Relaxed structures from a DFT study of an adlayer of NO on Si/Ti-terminated Ti5Si3(0001)

They can include metastable forms and reference structures, such as a clean host or a free molecule. Learned potentials proposed many of the starting structures, and made any amorphous part.

A slab (N6O6Si36Ti54, net moment 1.1 μB), relaxed in rev-vdW-DF2 with the first 48 atoms held:
102
Lattice="12.894 0 0 -6.447 11.1665 0 0 0 22.5" pbc="T T F"
Si 6.447 0.807 6
Si 2.525 1.458 6
Si 10.369 1.458 6
Ti 0 1.858 6
Ti 4.838 2.793 6
Ti 8.056 2.793 6
Si 0 4.529 6
Si 3.922 5.18 6
Si 8.972 5.18 6
Ti 6.447 5.58 6
Ti -1.609 6.515 6
Ti 1.609 6.515 6
Si 6.447 8.251 6
Si -2.525 8.902 6
Si 2.525 8.902 6
Ti 0 9.303 6
Ti -4.838 10.237 6
Ti 4.838 10.237 6
Ti 4.298 0 7.276
Ti 8.596 0 7.276
Ti -2.149 3.722 7.276
Ti 2.149 3.722 7.276
Ti -4.298 7.444 7.276
Ti 4.298 7.444 7.276
Ti 1.609 0.929 8.552
Ti 11.285 0.929 8.552
Ti 6.447 1.864 8.552
Si 3.922 2.264 8.552
Si 8.972 2.264 8.552
Si 0 2.915 8.552
Ti 4.838 4.651 8.552
Ti 8.056 4.651 8.552
Ti 0 5.586 8.552
Si -2.525 5.987 8.552
Si 2.525 5.987 8.552
Si 6.447 6.637 8.552
Ti -1.609 8.373 8.552
Ti 1.609 8.373 8.552
Ti 6.447 9.308 8.552
Si -3.922 9.709 8.552
Si 3.922 9.709 8.552
Si 0 10.36 8.552
Ti 4.298 0 9.829
Ti 8.596 0 9.829
Ti -2.149 3.722 9.829
Ti 2.149 3.722 9.829
Ti -4.298 7.444 9.829
Ti 4.298 7.444 9.829
Ti 4.859 2.825 11.05
Ti 8.036 2.823 11.006
Ti 6.449 5.551 11.03
Ti -1.565 6.497 11.039
Ti 1.569 6.514 11.034
Ti 0.023 9.318 11.046
Si 6.428 0.801 11.148
Si 2.55 1.464 11.093
Ti -0.009 1.809 11.085
Si 0.015 4.477 11.071
Si 9.021 5.215 11.135
Si -2.511 8.893 11.1
Ti -4.834 10.221 11.087
Ti 4.823 10.211 11.096
Si 10.316 1.472 11.185
Si 3.867 5.214 11.187
Si 6.44 8.202 11.175
Si 2.519 8.904 11.161
Ti -2.221 11.153 12.426
Ti 2.125 3.621 12.467
Ti -2.046 3.733 12.46
Ti -4.274 7.496 12.489
Ti 8.492 0.049 12.591
Ti 4.222 7.477 12.648
Si 9.083 2.348 13.405
Si 2.554 5.79 13.427
Si -0.193 10.2 13.443
Si 3.915 2.214 13.465
Ti 7.913 4.621 13.502
Si -2.664 5.879 13.476
Si 6.467 6.751 13.488
Si 0.054 2.928 13.648
Ti 4.946 4.592 13.575
Ti -0.03 5.589 13.551
Si 3.892 9.877 13.562
Ti 1.682 0.922 13.696
Ti -1.54 8.149 13.725
Ti 6.518 9.471 13.677
Si -3.757 9.634 13.688
Ti 11.284 1.084 13.769
Ti 1.426 8.127 13.772
Ti 6.492 1.961 13.873
N 7.463 0.083 14.267
N 3.46 8.303 14.259
N 6.626 3.885 14.641
N -0.065 7.142 14.708
N 5.19 10.485 14.682
N -5.038 10.373 14.773
O 5.49 3.425 15.203
O 7.052 0.886 15.32
O 2.543 8.191 15.29
O 1.603 0.358 15.508
O 11.424 0.392 15.53
O -1.019 7.803 15.493

A slab (N6O6Si36Ti54, net moment 1.1 μB), relaxed in rev-vdW-DF2 with the first 48 atoms held:
102
Lattice="12.894 0 0 -6.447 11.1665 0 0 0 22.5" pbc="T T F"
Si 6.447 0.807 6
Si 2.525 1.458 6
Si 10.369 1.458 6
Ti 0 1.858 6
Ti 4.838 2.793 6
Ti 8.056 2.793 6
Si 0 4.529 6
Si 3.922 5.18 6
Si 8.972 5.18 6
Ti 6.447 5.58 6
Ti -1.609 6.515 6
Ti 1.609 6.515 6
Si 6.447 8.251 6
Si -2.525 8.902 6
Si 2.525 8.902 6
Ti 0 9.303 6
Ti -4.838 10.237 6
Ti 4.838 10.237 6
Ti 4.298 0 7.276
Ti 8.596 0 7.276
Ti -2.149 3.722 7.276
Ti 2.149 3.722 7.276
Ti -4.298 7.444 7.276
Ti 4.298 7.444 7.276
Ti 1.609 0.929 8.552
Ti 11.285 0.929 8.552
Ti 6.447 1.864 8.552
Si 3.922 2.264 8.552
Si 8.972 2.264 8.552
Si 0 2.915 8.552
Ti 4.838 4.651 8.552
Ti 8.056 4.651 8.552
Ti 0 5.586 8.552
Si -2.525 5.987 8.552
Si 2.525 5.987 8.552
Si 6.447 6.637 8.552
Ti -1.609 8.373 8.552
Ti 1.609 8.373 8.552
Ti 6.447 9.308 8.552
Si -3.922 9.709 8.552
Si 3.922 9.709 8.552
Si 0 10.36 8.552
Ti 4.298 0 9.829
Ti 8.596 0 9.829
Ti -2.149 3.722 9.829
Ti 2.149 3.722 9.829
Ti -4.298 7.444 9.829
Ti 4.298 7.444 9.829
Ti 4.86 2.824 11.048
Ti 8.039 2.811 11.019
Ti 6.446 5.544 11.032
Ti -1.573 6.496 11.028
Ti 1.585 6.504 11.026
Si 2.541 1.471 11.081
Ti -0.01 1.812 11.07
Si 0.015 4.477 11.052
Si 9.014 5.209 11.126
Si -2.515 8.891 11.101
Ti 0.023 9.3 11.054
Ti -4.837 10.222 11.089
Ti 4.83 10.212 11.09
Si 6.426 0.785 11.175
Si 10.323 1.476 11.182
Si 3.873 5.211 11.19
Si 6.441 8.197 11.179
Si 2.525 8.91 11.171
Ti 4.198 0.011 12.413
Ti 2.118 3.631 12.467
Ti -2.045 3.741 12.469
Ti -4.27 7.478 12.499
Ti 8.526 0.054 12.583
Ti 4.217 7.47 12.653
Si 9.096 2.345 13.422
Si 2.566 5.787 13.442
Si -0.215 10.298 13.36
Si 3.91 2.226 13.471
Ti 7.907 4.621 13.492
Ti -0.018 5.627 13.486
Si -2.649 5.885 13.497
Si 6.46 6.754 13.498
Ti 4.959 4.586 13.574
Ti -1.533 8.188 13.574
Si 3.919 9.881 13.552
Ti 1.68 0.915 13.693
Si 0.056 2.933 13.654
Ti 6.531 9.459 13.676
Si -3.747 9.628 13.658
Ti 11.3 1.081 13.767
Ti 1.425 8.186 13.806
Ti 6.493 1.937 13.881
N 3.432 8.316 14.247
N 7.468 0.032 14.271
N 6.637 3.867 14.636
N -0.12 7.072 14.65
N 5.21 10.476 14.685
N -5.011 10.356 14.769
O 5.506 3.413 15.21
O -0.258 8.295 15.198
O 7.053 0.855 15.32
O 2.57 8.239 15.319
O 1.632 0.342 15.505
O 11.441 0.386 15.528

A slab (N6O6Si36Ti54, net moment 1 μB), relaxed in rev-vdW-DF2 with the first 48 atoms held:
102
Lattice="12.894 0 0 -6.447 11.1665 0 0 0 22.5" pbc="T T F"
Si 6.447 0.807 6
Si 2.525 1.458 6
Si 10.369 1.458 6
Ti 0 1.858 6
Ti 4.838 2.793 6
Ti 8.056 2.793 6
Si 0 4.529 6
Si 3.922 5.18 6
Si 8.972 5.18 6
Ti 6.447 5.58 6
Ti -1.609 6.515 6
Ti 1.609 6.515 6
Si 6.447 8.251 6
Si -2.525 8.902 6
Si 2.525 8.902 6
Ti 0 9.303 6
Ti -4.838 10.237 6
Ti 4.838 10.237 6
Ti 4.298 0 7.276
Ti 8.596 0 7.276
Ti -2.149 3.722 7.276
Ti 2.149 3.722 7.276
Ti -4.298 7.444 7.276
Ti 4.298 7.444 7.276
Ti 1.609 0.929 8.552
Ti 11.285 0.929 8.552
Ti 6.447 1.864 8.552
Si 3.922 2.264 8.552
Si 8.972 2.264 8.552
Si 0 2.915 8.552
Ti 4.838 4.651 8.552
Ti 8.056 4.651 8.552
Ti 0 5.586 8.552
Si -2.525 5.987 8.552
Si 2.525 5.987 8.552
Si 6.447 6.637 8.552
Ti -1.609 8.373 8.552
Ti 1.609 8.373 8.552
Ti 6.447 9.308 8.552
Si -3.922 9.709 8.552
Si 3.922 9.709 8.552
Si 0 10.36 8.552
Ti 4.298 0 9.829
Ti 8.596 0 9.829
Ti -2.149 3.722 9.829
Ti 2.149 3.722 9.829
Ti -4.298 7.444 9.829
Ti 4.298 7.444 9.829
Ti 0.006 1.77 11.008
Ti 4.863 2.816 11.034
Ti 8.024 2.826 11.043
Ti 6.445 5.555 11.049
Ti -1.545 6.484 11
Ti 1.595 6.468 11.047
Si 2.571 1.453 11.086
Si 6.399 8.227 11.098
Si -2.506 8.901 11.083
Si 2.525 8.873 11.139
Ti 0.015 9.28 11.057
Ti -4.838 10.229 11.087
Ti 4.803 10.232 11.102
Si 6.442 0.768 11.156
Si 10.331 1.511 11.181
Si 0.003 4.435 11.167
Si 3.9 5.208 11.168
Si 9.001 5.221 11.191
Ti 2.195 3.653 12.444
Ti 8.496 7.599 12.396
Ti 2.16 11.148 12.424
Ti -2.167 11.151 12.474
Ti -2.107 3.794 12.659
Ti 4.252 7.459 12.663
Si -2.653 6.278 13.276
Si 9.021 2.185 13.437
Si 0.148 2.825 13.431
Si 0.026 10.53 13.442
Si 3.94 2.241 13.522
Si 2.543 5.802 13.479
Ti 4.989 4.58 13.569
Si 6.49 6.683 13.553
Ti -1.412 8.402 13.561
Si 3.898 9.873 13.616
Ti 1.742 0.899 13.707
Ti 6.474 2.009 13.682
Ti -0.062 5.612 13.67
Ti 6.536 9.434 13.684
Si -3.739 9.638 13.675
Ti 11.317 1.078 13.761
Ti 8.09 4.598 13.767
Ti 1.498 8.255 13.809
N 3.502 8.268 14.282
N 10 4.919 14.369
N 6.5 3.832 14.647
O -1.582 4.376 14.576
N -0.122 7.2 14.664
N 5.225 10.472 14.692
N -5.017 10.347 14.774
O -0.131 8.469 15.156
O 2.611 8.175 15.342
O 6.516 2.668 15.442
O 1.612 0.331 15.515
O 11.505 0.405 15.52

A slab (N6O6Si36Ti54, net moment 1.2 μB), relaxed in rev-vdW-DF2 with the first 48 atoms held:
102
Lattice="12.894 0 0 -6.447 11.1665 0 0 0 22.5" pbc="T T F"
Si 6.447 0.807 6
Si 2.525 1.458 6
Si 10.369 1.458 6
Ti 0 1.858 6
Ti 4.838 2.793 6
Ti 8.056 2.793 6
Si 0 4.529 6
Si 3.922 5.18 6
Si 8.972 5.18 6
Ti 6.447 5.58 6
Ti -1.609 6.515 6
Ti 1.609 6.515 6
Si 6.447 8.251 6
Si -2.525 8.902 6
Si 2.525 8.902 6
Ti 0 9.303 6
Ti -4.838 10.237 6
Ti 4.838 10.237 6
Ti 4.298 0 7.276
Ti 8.596 0 7.276
Ti -2.149 3.722 7.276
Ti 2.149 3.722 7.276
Ti -4.298 7.444 7.276
Ti 4.298 7.444 7.276
Ti 1.609 0.929 8.552
Ti 11.285 0.929 8.552
Ti 6.447 1.864 8.552
Si 3.922 2.264 8.552
Si 8.972 2.264 8.552
Si 0 2.915 8.552
Ti 4.838 4.651 8.552
Ti 8.056 4.651 8.552
Ti 0 5.586 8.552
Si -2.525 5.987 8.552
Si 2.525 5.987 8.552
Si 6.447 6.637 8.552
Ti -1.609 8.373 8.552
Ti 1.609 8.373 8.552
Ti 6.447 9.308 8.552
Si -3.922 9.709 8.552
Si 3.922 9.709 8.552
Si 0 10.36 8.552
Ti 4.298 0 9.829
Ti 8.596 0 9.829
Ti -2.149 3.722 9.829
Ti 2.149 3.722 9.829
Ti -4.298 7.444 9.829
Ti 4.298 7.444 9.829
Ti 8.01 2.804 10.948
Ti 0.021 1.809 11.037
Ti 4.918 2.832 11.04
Ti 6.424 5.581 11.006
Ti 0.008 9.212 10.976
Ti 4.9 10.238 11.003
Si 10.369 1.447 11.104
Si -0.048 4.473 11.133
Si 8.96 5.148 11.076
Ti -1.659 6.473 11.1
Ti 1.58 6.547 11.055
Si 6.462 8.209 11.113
Ti -4.826 10.238 11.056
Si 6.461 0.758 11.236
Si 2.583 1.487 11.197
Si 3.881 5.227 11.162
Si -2.553 8.893 11.199
Si 2.584 8.978 11.216
Ti 2.052 3.809 12.436
Ti 8.605 7.343 12.476
Ti 4.313 7.496 12.518
Ti 10.583 3.567 12.554
Ti -2.152 11.139 12.575
Ti 8.628 0.387 12.754
Si 3.805 2.49 13.266
Si 0.059 10.35 13.274
Ti 7.822 4.586 13.413
Ti 11.623 0.852 13.53
Si -0.029 3.076 13.451
Ti 0.024 5.749 13.495
Si 2.652 5.954 13.492
Ti 6.482 9.431 13.497
Si -3.785 9.505 13.475
Si 3.84 9.748 13.459
Ti 4.963 4.673 13.583
Si 6.449 6.766 13.555
Ti -1.407 8.254 13.564
Ti 1.542 8.353 13.61
Si -2.577 5.911 13.693
Ti 1.817 0.875 13.934
Ti 6.211 1.859 14.04
N 9.597 4.276 14.206
N 4.001 1.052 14.285
N 8.218 1.251 14.541
N 6.603 3.799 14.585
N 0.152 7.228 14.622
N 6.594 10.907 14.626
Si 9.821 1.947 14.878
O 0.045 8.473 15.132
O 0.139 0.981 15.153
O 5.412 3.48 15.18
O 3.044 0.93 15.354
O 7.172 1.092 15.471
O 9.753 3.575 15.466

A slab (N8O8Si36Ti54, net moment 1.2 μB), relaxed in rev-vdW-DF2 with the first 48 atoms held:
106
Lattice="12.894 0 0 -6.447 11.1665 0 0 0 22.5" pbc="T T F"
Si 6.447 0.807 6
Si 2.525 1.458 6
Si 10.369 1.458 6
Ti 0 1.858 6
Ti 4.838 2.793 6
Ti 8.056 2.793 6
Si 0 4.529 6
Si 3.922 5.18 6
Si 8.972 5.18 6
Ti 6.447 5.58 6
Ti -1.609 6.515 6
Ti 1.609 6.515 6
Si 6.447 8.251 6
Si -2.525 8.902 6
Si 2.525 8.902 6
Ti 0 9.303 6
Ti -4.838 10.237 6
Ti 4.838 10.237 6
Ti 4.298 0 7.276
Ti 8.596 0 7.276
Ti -2.149 3.722 7.276
Ti 2.149 3.722 7.276
Ti -4.298 7.444 7.276
Ti 4.298 7.444 7.276
Ti 1.609 0.929 8.552
Ti 11.285 0.929 8.552
Ti 6.447 1.864 8.552
Si 3.922 2.264 8.552
Si 8.972 2.264 8.552
Si 0 2.915 8.552
Ti 4.838 4.651 8.552
Ti 8.056 4.651 8.552
Ti 0 5.586 8.552
Si -2.525 5.987 8.552
Si 2.525 5.987 8.552
Si 6.447 6.637 8.552
Ti -1.609 8.373 8.552
Ti 1.609 8.373 8.552
Ti 6.447 9.308 8.552
Si -3.922 9.709 8.552
Si 3.922 9.709 8.552
Si 0 10.36 8.552
Ti 4.298 0 9.829
Ti 8.596 0 9.829
Ti -2.149 3.722 9.829
Ti 2.149 3.722 9.829
Ti -4.298 7.444 9.829
Ti 4.298 7.444 9.829
Si 10.387 1.395 11.037
Ti 0.036 1.831 11.048
Ti 4.94 2.801 10.996
Ti 6.443 5.573 11.007
Ti -1.648 6.531 11.004
Ti 0.009 9.218 10.957
Ti 4.911 10.216 10.993
Ti 8.043 2.773 11.071
Si 3.894 5.199 11.125
Si 8.955 5.157 11.075
Ti 1.573 6.544 11.128
Si 6.5 8.196 11.114
Ti -4.843 10.28 11.061
Si 6.469 0.714 11.245
Si 2.58 1.514 11.228
Si -0.059 4.495 11.154
Si -2.568 8.94 11.205
Si 2.576 8.968 11.194
Ti 10.487 3.494 12.427
Ti 4.351 7.495 12.405
Ti 2.021 3.852 12.505
Ti -4.16 7.297 12.589
Ti 4.35 0.03 12.739
Ti 8.645 0.213 12.691
Si 3.835 2.519 13.218
Si -0.246 2.996 13.287
Si 0.133 10.112 13.343
Si 6.431 6.785 13.438
Si -3.774 9.554 13.433
Si 3.921 9.688 13.438
Ti 11.546 0.748 13.476
Ti 5.132 4.618 13.488
Si -2.058 5.681 13.525
Si 2.908 5.941 13.494
Ti 6.508 9.421 13.472
Ti -1.416 8.213 13.645
Ti 7.987 4.686 13.78
Ti 1.776 8.289 13.758
Ti 1.522 1.052 13.883
Ti 6.32 1.739 14.039
Si 9.331 2.377 14.184
N 9.274 6.249 14.183
N 1.166 3.246 14.322
N 3.471 1.258 14.38
N 8.217 1.065 14.508
N 6.62 3.675 14.594
N 6.587 10.909 14.608
O 4.676 0.585 14.683
Ti 0.823 5.432 14.706
N -0.888 6.444 14.65
O 5.383 3.361 15.11
O -0.132 0.95 15.174
O 8.663 5.649 15.267
N 1.785 6.882 15.293
O -1.331 7.561 15.401
O 7.253 0.957 15.496
O 1.036 3.803 15.636
O 2.32 8.024 15.635

A slab (N8O8Si36Ti54, net moment 1.1 μB), relaxed in rev-vdW-DF2 with the first 48 atoms held:
106
Lattice="12.894 0 0 -6.447 11.1665 0 0 0 22.5" pbc="T T F"
Si 6.447 0.807 6
Si 2.525 1.458 6
Si 10.369 1.458 6
Ti 0 1.858 6
Ti 4.838 2.793 6
Ti 8.056 2.793 6
Si 0 4.529 6
Si 3.922 5.18 6
Si 8.972 5.18 6
Ti 6.447 5.58 6
Ti -1.609 6.515 6
Ti 1.609 6.515 6
Si 6.447 8.251 6
Si -2.525 8.902 6
Si 2.525 8.902 6
Ti 0 9.303 6
Ti -4.838 10.237 6
Ti 4.838 10.237 6
Ti 4.298 0 7.276
Ti 8.596 0 7.276
Ti -2.149 3.722 7.276
Ti 2.149 3.722 7.276
Ti -4.298 7.444 7.276
Ti 4.298 7.444 7.276
Ti 1.609 0.929 8.552
Ti 11.285 0.929 8.552
Ti 6.447 1.864 8.552
Si 3.922 2.264 8.552
Si 8.972 2.264 8.552
Si 0 2.915 8.552
Ti 4.838 4.651 8.552
Ti 8.056 4.651 8.552
Ti 0 5.586 8.552
Si -2.525 5.987 8.552
Si 2.525 5.987 8.552
Si 6.447 6.637 8.552
Ti -1.609 8.373 8.552
Ti 1.609 8.373 8.552
Ti 6.447 9.308 8.552
Si -3.922 9.709 8.552
Si 3.922 9.709 8.552
Si 0 10.36 8.552
Ti 4.298 0 9.829
Ti 8.596 0 9.829
Ti -2.149 3.722 9.829
Ti 2.149 3.722 9.829
Ti -4.298 7.444 9.829
Ti 4.298 7.444 9.829
Ti -0.038 1.806 11.019
Ti 8.021 2.794 11.003
Ti 6.452 5.565 11.049
Ti -1.594 6.512 11.002
Ti 1.594 6.501 11.041
Ti 0.002 9.274 11.044
Si 2.54 1.466 11.097
Ti 4.863 2.833 11.06
Si 0.03 4.47 11.127
Si -2.535 8.89 11.121
Si 2.503 8.906 11.116
Ti -4.836 10.216 11.09
Ti 4.806 10.2 11.103
Si 6.437 0.77 11.155
Si 10.311 1.455 11.171
Si 3.901 5.241 11.152
Si 9.001 5.176 11.163
Si 6.433 8.199 11.206
Ti 4.238 0.016 12.406
Ti 2.248 3.693 12.403
Ti -2.023 3.633 12.473
Ti 8.534 0.02 12.568
Ti 8.582 7.404 12.568
Ti 4.13 7.547 12.659
Si -2.434 5.819 13.26
Si 9.005 2.343 13.373
Si 0.339 2.695 13.382
Si -0.196 10.253 13.351
Si 3.919 2.213 13.463
Si 2.545 5.806 13.513
Si 6.325 6.777 13.466
Ti 4.952 4.589 13.556
Ti -1.501 8.145 13.593
Si -3.699 9.59 13.554
Si 4.009 9.995 13.617
Ti 6.571 9.453 13.695
Ti 1.828 0.781 13.757
Ti 11.315 1.24 13.917
Ti 6.512 1.9 13.884
Ti 7.956 4.733 13.852
Ti 1.387 8.143 13.886
Ti -0.051 5.348 13.977
N -1.052 3.372 14.266
N -3.717 6.508 14.268
N 3.377 8.474 14.267
N 1.053 11.145 14.261
N 6.538 3.767 14.648
N -0.115 7.059 14.746
N 5.309 10.576 14.707
N -4.912 10.223 14.801
O 5.352 3.306 15.14
O 7.068 0.793 15.309
O -0.766 4.259 15.347
O 8.648 5.733 15.299
O -0.306 8.287 15.264
O 2.545 8.378 15.36
O 1.797 0.18 15.557
O 11.642 0.46 15.616

A slab (N8O8Si36Ti54, net moment 1.2 μB), relaxed in rev-vdW-DF2 with the first 48 atoms held:
106
Lattice="12.894 0 0 -6.447 11.1665 0 0 0 22.5" pbc="T T F"
Si 6.447 0.807 6
Si 2.525 1.458 6
Si 10.369 1.458 6
Ti 0 1.858 6
Ti 4.838 2.793 6
Ti 8.056 2.793 6
Si 0 4.529 6
Si 3.922 5.18 6
Si 8.972 5.18 6
Ti 6.447 5.58 6
Ti -1.609 6.515 6
Ti 1.609 6.515 6
Si 6.447 8.251 6
Si -2.525 8.902 6
Si 2.525 8.902 6
Ti 0 9.303 6
Ti -4.838 10.237 6
Ti 4.838 10.237 6
Ti 4.298 0 7.276
Ti 8.596 0 7.276
Ti -2.149 3.722 7.276
Ti 2.149 3.722 7.276
Ti -4.298 7.444 7.276
Ti 4.298 7.444 7.276
Ti 1.609 0.929 8.552
Ti 11.285 0.929 8.552
Ti 6.447 1.864 8.552
Si 3.922 2.264 8.552
Si 8.972 2.264 8.552
Si 0 2.915 8.552
Ti 4.838 4.651 8.552
Ti 8.056 4.651 8.552
Ti 0 5.586 8.552
Si -2.525 5.987 8.552
Si 2.525 5.987 8.552
Si 6.447 6.637 8.552
Ti -1.609 8.373 8.552
Ti 1.609 8.373 8.552
Ti 6.447 9.308 8.552
Si -3.922 9.709 8.552
Si 3.922 9.709 8.552
Si 0 10.36 8.552
Ti 4.298 0 9.829
Ti 8.596 0 9.829
Ti -2.149 3.722 9.829
Ti 2.149 3.722 9.829
Ti -4.298 7.444 9.829
Ti 4.298 7.444 9.829
Ti 0.017 1.811 10.996
Ti 4.882 2.799 11.016
Ti 8.031 2.814 11.023
Ti -1.554 6.49 11.022
Ti 1.596 6.488 10.996
Si 6.405 8.257 11.049
Ti 0.031 9.272 11.042
Si 2.563 1.487 11.105
Si -0.006 4.459 11.134
Ti 6.455 5.585 11.072
Si -2.505 8.889 11.104
Si 2.555 8.878 11.108
Ti -4.825 10.239 11.105
Ti 4.831 10.255 11.081
Si 6.431 0.766 11.179
Si 10.317 1.49 11.213
Si 3.898 5.173 11.182
Si 8.991 5.231 11.17
Ti -4.407 7.641 12.4
Ti -2.279 11.153 12.437
Ti 2.095 3.658 12.57
Ti -2.133 3.832 12.594
Ti 4.377 7.344 12.553
Ti 2.107 11.101 12.573
Si 9.08 2.197 13.345
Si -2.686 6.268 13.311
Si -0.208 10.361 13.33
Si 3.963 2.239 13.414
Si -0.182 2.535 13.393
Si 2.515 5.942 13.369
Ti 1.409 8.131 13.46
Si 3.747 9.502 13.56
Ti 8.048 4.494 13.677
Si 6.729 6.648 13.734
Ti -1.483 8.321 13.722
Ti 6.443 9.378 13.705
Si -3.818 9.672 13.732
Ti 11.09 0.732 13.847
Ti 1.708 0.955 13.783
Ti 6.514 1.905 13.83
Ti 4.966 4.629 13.84
Ti 0.068 5.464 14.017
N 7.48 0.054 14.251
N 1.024 3.523 14.253
N 9.945 4.843 14.301
N 5.023 6.664 14.311
O -1.7 4.275 14.597
N 6.67 3.783 14.721
N -0.102 7.242 14.68
N 4.977 10.124 14.785
N -5.17 10.404 14.76
O 0.185 8.542 15.059
O 7.081 0.861 15.305
O 5.593 3.196 15.265
O 4.661 5.802 15.333
O 0.81 4.321 15.364
O 11.151 0.054 15.6
O 1.422 0.351 15.562

A slab (N8O8Si36Ti54, net moment 1.2 μB), relaxed in rev-vdW-DF2 with the first 48 atoms held:
106
Lattice="12.894 0 0 -6.447 11.1665 0 0 0 22.5" pbc="T T F"
Si 6.447 0.807 6
Si 2.525 1.458 6
Si 10.369 1.458 6
Ti 0 1.858 6
Ti 4.838 2.793 6
Ti 8.056 2.793 6
Si 0 4.529 6
Si 3.922 5.18 6
Si 8.972 5.18 6
Ti 6.447 5.58 6
Ti -1.609 6.515 6
Ti 1.609 6.515 6
Si 6.447 8.251 6
Si -2.525 8.902 6
Si 2.525 8.902 6
Ti 0 9.303 6
Ti -4.838 10.237 6
Ti 4.838 10.237 6
Ti 4.298 0 7.276
Ti 8.596 0 7.276
Ti -2.149 3.722 7.276
Ti 2.149 3.722 7.276
Ti -4.298 7.444 7.276
Ti 4.298 7.444 7.276
Ti 1.609 0.929 8.552
Ti 11.285 0.929 8.552
Ti 6.447 1.864 8.552
Si 3.922 2.264 8.552
Si 8.972 2.264 8.552
Si 0 2.915 8.552
Ti 4.838 4.651 8.552
Ti 8.056 4.651 8.552
Ti 0 5.586 8.552
Si -2.525 5.987 8.552
Si 2.525 5.987 8.552
Si 6.447 6.637 8.552
Ti -1.609 8.373 8.552
Ti 1.609 8.373 8.552
Ti 6.447 9.308 8.552
Si -3.922 9.709 8.552
Si 3.922 9.709 8.552
Si 0 10.36 8.552
Ti 4.298 0 9.829
Ti 8.596 0 9.829
Ti -2.149 3.722 9.829
Ti 2.149 3.722 9.829
Ti -4.298 7.444 9.829
Ti 4.298 7.444 9.829
Ti -0.02 9.22 10.938
Ti 0.025 1.844 11.041
Ti 4.941 2.785 11.001
Ti 6.475 5.555 11.003
Ti -1.603 6.577 10.951
Ti 4.868 10.191 11.014
Ti -4.88 10.294 11.048
Si 10.376 1.402 11.058
Ti 8.047 2.788 11.084
Si -0.038 4.509 11.13
Si 3.933 5.173 11.08
Si 8.989 5.175 11.066
Ti 1.603 6.515 11.057
Si 6.484 8.182 11.128
Si 6.47 0.717 11.248
Si 2.567 1.524 11.236
Si 2.545 8.932 11.239
Si -2.593 8.961 11.196
Ti 10.548 3.538 12.434
Ti 4.318 7.4 12.422
Ti 2.063 3.948 12.555
Ti -4.124 7.313 12.578
Ti 4.326 0.058 12.724
Ti 8.634 0.179 12.703
Si 3.836 2.536 13.222
Si -0.196 2.939 13.292
Si 0.108 10.095 13.322
Si -1.737 5.785 13.398
Si 6.475 6.775 13.434
Si -3.871 9.609 13.404
Ti 11.509 0.71 13.463
Ti 5.222 4.591 13.458
Ti 6.445 9.393 13.48
Si 3.83 9.582 13.452
Ti 1.43 7.998 13.742
Ti -1.585 8.358 13.717
Ti 8.089 4.759 13.806
Ti 1.511 0.977 13.884
Si 3.006 5.939 13.851
Ti 6.345 1.749 14.029
Si 9.335 2.392 14.142
N -3.312 6.253 14.118
N 3.467 1.268 14.371
N 1.197 3.156 14.367
N -0.475 6.819 14.405
N 8.246 1.06 14.497
N 6.717 3.683 14.58
N 6.516 10.874 14.618
O 4.679 0.597 14.669
Ti 0.753 5.213 14.774
O 5.47 3.373 15.094
O -0.177 0.925 15.164
O 8.95 5.685 15.217
N 2.072 6.566 15.263
O -1.135 7.576 15.412
O 7.281 0.977 15.488
O 1.942 7.924 15.559
O 1.035 3.629 15.72
